First-principles data

| Crystal | Space group | System | Functional | Computed band gap Eg [eV] | measured |
|---|---|---|---|---|---|
| Kr (krypton) | #225 | P = 4 GPa | HISS | 9.63 | Kr (solid) at ambient pressure: band gap = 11.6 eV (direct) |
| Au8InSn2 | #12 | -1.5% (001) biaxial strain | HSE06 | 0.00 | - |
| CdSnSb2 | #31 | - | HSE06 | 0.00 | - |
| Pb3Zn4Se7 | #8 | - | HSE06 | 1.63 | - |
| ZrAl6 | C2/m | on the lattice of TiAl6 | HSE06 | 0.00 | - |
| LuNb2Al4 | #139 | +3% (001) biaxial strain | HSE06 | 0.00 | - |
| IrF4 (iridium tetrafluoride) | #43 | +0.5% (100) biaxial strain | HSE06 | 1.77 | - |
| Ta2IrAl3 | #194 | P = 4 GPa | r²SCAN-L | 0.00 | - |